First-principles data

Si-terminated C54 TiSi2(010) with 8.0 O atoms per nm², deposited at random and annealed, mean of 2 samples, cut with its top layer 0.72 Å above the next (Ti) layer, 163 Å² surface cell, with a the shortest axis and c the longest by DFT (r2SCAN) (remark: the bare face reconstructs in this cell) -> mean length of the Si–O bonds joining the added atoms to the substrate 1.66 Å, mean length of the Ti–O bonds joining the added atoms to the substrate 1.89 Å